First-principles data

We ran rev-vdW-DF2//r2SCAN+rVV10 on the reaction C2H2(g) → C2H2* (addition to dangling bonds; one C atom bonds to each site) at two top atoms that face each other across a trough (bare C and bare C) on diamond (110) face with all other surface sites capped by H atoms (lateral cell area of 1.07 nm²) (remark: r2SCAN+rVV10 missed its lab check on barriers) and found that its activation barrier (from the adsorbed state) is 0.47 eV, its transition-state energy (relative to the separated reactants) is 0.23 eV, its reverse barrier is 4.94 eV and its overall barrier (largest rise from any state to a later one) is 0.47 eV. When the yttrium-nitrogen pair (Y_Al–N_i) in w-AlN (charge +1, spin 1, about C1 symmetry, nucleus: Y with 6 N at 2.14 to 2.64 Å, part of the defect, 2.31 Å from the atom with the most spin) is calculated with HSE06 (remark: the isotropic part lacks core polarization), the isotropic ⁸⁹Y hyperfine coupling a is 6.76 MHz and the axial ⁸⁹Y hyperfine coupling b (A∥ = a + 2b) is -2.19 MHz. When the 16-formula-unit anatase TiO2 supercell with 1 C substituted for Ti (P1 symmetry, relaxed to zero stress) is calculated with DD-PBE0 on r2SCAN+rVV10 geometries (remark: not checked against measurements), the computed band gap is 3.62 eV. We ran TASK on a V_O–H pair near the amorphous SiO2/β-Ga2O3(-201) heterointerface (β-Ga2O3, d = 1.0 Å from interface 1) (remark: one site in one model; a metastable level in HSE06; the passivant doesn't stay bonded at the defect; the defect moves or rebonds away from this site; a nearby site is lower; a lower state of another sort isn't counted; includes a wider rearrangement of the stack; its depth differs with its charge; the same calculation in HSE06 missed its lab check) and found that its transition level above valence band of β-Ga2O3 (+3/+2) is 1.91 eV. We ran r2SCAN-D4//ωB97X-D3(BJ) (ωB97X-V for some structures) on the protolytic elimination of HCl from WHCl4 + H2 to form WH2Cl3 in the gas phase (remark: the same calculation in ωB97M-V missed its lab check on activation energies; strong spin-orbit coupling is left out) and found that its activation enthalpy at 298 K (from separated reactants, doublet path) is 79.2 kJ/mol. We ran HSE06 ΔSCF on r2SCAN+rVV10 geometries on a C atom (in C9H17N2Zr; bonded to H, 2 C and Zr; one of 5 alike) of the adsorbed product of the step O-H* + ZrCp(NMe2)3 → O-Zr(C5H5)(NMe2)2* + HNMe2 on hydroxylated monoclinic HfO2(-111), with 2.3 terminal OH and 2.3 bridging OH per nm² (coverage 0.76 per nm²) (remark: not checked against measurements; the product may have lower forms) and found that its core-level C 1s binding-energy shift (relative to C bonded to H, 2 C and Zr in gaseous ZrCp(NMe2)3) is -0.21 eV. We ran LAK + Landauer transport on Ru substituting for Cu at the Σ5 (310)[001] symmetric tilt grain boundary in θ-CuAl2 (solute coverage of 2.2 nm⁻²) (remark: the same calculation in r2SCAN missed its lab check on pure metals' clean boundaries; may include another fault beside the boundary; the solute hardly binds there; the solute's site lies off the boundary plane; may not be converged) and found that its specific resistance added to the clean boundary's is 0.22 fΩ m², its specific resistance is 0.744 fΩ m², its mean electron reflection probability is 40.3 % and its Landauer conductance per area is 0.5416 ×10¹⁵ S/m². We ran RPBE//rev-vdW-DF2 on the reaction Al(N(CH3)2)2(acac)* → Al(N(CH3)2)(acac)* + N(CH3)2* on Al-terminated NiAl(100) (acac: acetylacetonate) (remark: this method puts whole depositions too far uphill) and found that its reaction energy (each species adsorbed separately) is -0.44 eV. We ran RPBE on Ti substituting for Al at the Σ9 (221)[1-10] symmetric tilt grain boundary in CsCl-type RuAl (solute coverage of one atom per 0.80 nm²) (remark: not checked against measurements) and found that its segregation energy from a substitutional site in bulk RuAl (negative if bound) (most stable site) is 0.05 eV. When the gas-phase ion-pair formation e⁻ + GeMe2(OMe)2 → GeMe2(OMe)⁺ + OCH3⁻ + e⁻ is calculated with CCSD(T)//ωB97X-D3(BJ) (remark: not checked against measurements), the thermochemical threshold energy at 0 K is 8.97 eV. When two MoSSe layers stacked halfway between AbA BcB and AbA CaC, the top one Se-Mo-S and the bottom one S-Mo-Se from below (out-of-plane pressure of 1 GPa, stacking labeled bottom to top, anions in uppercase) is calculated with HSE06-D3(BJ) on r2SCAN+rVV10 geometries (remark: not checked against measurements; sensitive to the layer spacing, which this method didn't relax), the energy (enthalpy) relative to AbA BcB stacking is 32.36 meV per unit cell. When the reaction MoH2Cp2* → MoH2(cyclo[CCHCHCHCH])(Cp)* + H* on Mo(110) precovered with 1.7 (Cp) per nm² (lateral cell area: 1.75 nm²) is calculated with optB88-vdW//rev-vdW-DF2 (remark: the same calculation in rev-vdW-DF2 missed its lab check on clean surfaces' barriers; an adsorbate's ring lies on the surface, and has nearly left its metal), the activation barrier from the adsorbed reactant is 1.00 eV. We ran r²SCAN on an O atom (neighbours Ga at 1.90 Å (which has 5 O), In at 2.06 Å (5 O), In at 2.12 Å (6 O); 2.75 Å from the defect) at interstitial H (charge -1; as H on metal; nearest metals In at 1.8 Å, In at 2.0 Å, Ga at 2.9 Å, In at 3.1 Å and In at 3.3 Å) in In-Ga-O in the amorphous phase (In:Ga at. ratio 3:1) (remark: not checked against measurements; a learned potential made the glass; usually not the lowest form at this charge; without the cell's charged background, about 0.2 eV higher per unit of positive charge; with the core hole its sign may differ) and found that its initial-state O 1s binding-energy shift (relative to its element's mean in the defect-free film) is -0.07 eV and its initial-state O 1s binding-energy shift (relative to the same atom without the defect) is -0.52 eV. When a gain peak (mostly the O-H stretch of hydrogen-bonded OH bonded to Ge) in the infrared difference spectrum (after less before, reacting groups only, field normal to the surface, 20 cm-1 line width) of the step Ge-O-H* + HfCl4 → Ge-O-HfCl3* + HCl (earlier: GeCl4 binds at O-H and loses Cl as HCl, then H2O replaces the grafted group's Cl with OH, releasing HCl (three times)) on (101)-oriented alpha-cristobalite SiO2 with 4.9 Q3 Si-OH surface sites per nm² (A_cell = 1.6 nm²) is calculated with r2SCAN+rVV10 (remark: not checked against measurements; the product may have lower forms), the infrared intensity gained (per cell, as that of one line of the same height) is 13 km/mol. When the elementary step SiHCl3* → SiHCl2* + Cl* on the Si termination of NbSi2(10-12) at 16.9 nm⁻² Nb precoverage (lateral cell area: 1.53 nm²) is calculated with harmonic transition-state theory on r2SCAN+rVV10//rev-vdW-DF2 (remark: the same calculation in rev-vdW-DF2 missed its lab check on clean surfaces' barriers; the surface itself rearranges; counts from the reactant's rearranged layer; the layer is metastable; the path may rise further; only an estimate, as no saddle converged; may be too fast, as any rise to the separated fragments isn't counted; a reactant or product has no intact minimum), the log10 of the reaction probability per collision from the gas (300 °C) is 0.0. When a bilayer of HfSSe (Se-Hf-S from the bottom) on GaSe sliding from AbbA BaC to AbbA CbA stacking (atomic planes listed from the bottom, A/B/C for anions, layers strained to share one in-plane unit cell) is calculated with LDA (remark: not checked against measurements; the LDA lacks long-range dispersion), the interlayer binding energy (in AbbA CbA stacking) is 11.38 meV/Å². When the reaction Hf(Cp)* → Hf(cyclo[CCHCHCHCH])* + H* on Hf/N-terminated HfN(100) is calculated with RPBE//rev-vdW-DF2 (remark: this method puts whole depositions too far uphill), the reaction energy (each species adsorbed separately) is 0.17 eV. When an O atom (bonded to 1 In, 1 Ga and 2 Zn at 1.92 to 2.17 Å) in a-In–Ga–Zn–O with cation ratio In:Ga:Zn = 2:1:3 (pristine structure from quench run 6) is calculated with HSE06 on r2SCAN geometries (remark: such values missed their lab check; a learned potential made the glass), the quadrupole coupling C_Q of ¹⁷O is -2.51 MHz. When interstitial hydrogen (H_i) in 2H-MoS2 (P63/mmc) (total magnetization (μB): 1 for q = 0, 0 for q = -1) is calculated with HSE06 + one-dimensional multiphonon theory (remark: from an extrapolated curve; such values missed their lab check badly, and real capture can be far faster), the direct multiphonon capture cross-section at 300 K (electron capture at charge 0) is 6e-16 cm², the direct multiphonon capture cross-section at 150 K (electron capture at charge 0) is 9.6e-16 cm², the direct multiphonon capture cross-section at 450 K (electron capture at charge 0) is 4.3e-16 cm², the direct multiphonon capture coefficient at 300 K (electron capture at charge 0) is 5.2e-09 cm³/s and the activation energy of the capture cross-section near 300 K (electron capture at charge 0) is -0.02 eV. When Co(CO)3(NO)* → Co(CO)2(NO)* + CO* on the (110) face of CoAl, Al/Co-terminated, with 4.4 CO nm⁻² preadsorbed (lateral cell area: 0.91 nm²) is calculated with RPBE//rev-vdW-DF2 (remark: no saddle was found on the path; the top lies below the separated reactants or products), the energy of the proposed path's top above the adsorbed reactant is -0.10 eV, the energy of the proposed path's top relative to the gas-phase reactant is -0.63 eV and the energy of the proposed path's top less that on the clean surface, both relative to the gas is 0.46 eV. We ran rev-vdW-DF2 on r2SCAN+rVV10 geometries on a lone S atom on unsupported graphene having a 21.8° tilt boundary of pentagon-heptagon defects (remark: barely checked against measurements; a lower site may be missing) and found that its binding energy (at its deepest site, against the free atom, positive if bound) is 1.31 eV and its energy relative to an adatom on the pristine sheet (at its deepest site) is -0.47 eV. We ran r²SCAN on a platinum-for-germanium substitution (Pt_Ge) in alpha-quartz GeO2 (P3121) and found that its distance from the Pt atom to its nearest neighbour, O (charge -2) is 2.00 Å, its displacement of the Pt atom from the lattice site (charge -2) is 0.34 Å, its distance from the Pt atom to its nearest neighbour, O (charge -3) is 1.99 Å and its displacement of the Pt atom from the lattice site (charge -3) is 0.74 Å. When a 6-layer stack of BN in Ab Bc Ca Ab Ca Bc stacking (registry given bottom first, anions in caps) is calculated with optB86b-vdW (remark: not checked against measurements), the spacing between the facing atomic planes of layers 1 and 2 (from the bottom) is 3.258 Å, the spacing between the facing atomic planes of layers 2 and 3 (from the bottom) is 3.250 Å, the spacing between the facing atomic planes of layers 3 and 4 (from the bottom) is 3.248 Å, the spacing between the facing atomic planes of layers 4 and 5 (from the bottom) is 3.249 Å and the spacing between the facing atomic planes of layers 5 and 6 (from the bottom) is 3.258 Å. When In on Ta's site in TaB2 (P6/mmm) is calculated with optB86b-vdW on r2SCAN geometries (remark: not checked against measurements), the solution energy (against bulk In and bulk Ta) is 5.41 eV.